Calculated properties

A surface Zn atom (bonded to 3 O, and to O of the adsorbate; 0.1 Å above the adsorbate-free surface's top heavy atom) beside the adsorbed product of the step MeOH → OMe* + H* (MeOH dissociates at a bond to H) on ZnO(10-10) (wurtzite, clean surface) (surface coverage 0.75 nm⁻²) was studied in HSE06 ΔSCF on r2SCAN+rVV10 geometries (remark: the product may have lower forms), where its core-level Zn 2p3/2 binding-energy shift (relative to the substrate's own line) equals 0.10 eV.